## LaAuTe2 [Pbcm, #57]
r2SCAN+rVV10 results
calculated minimum direct band gap: 1.07 eV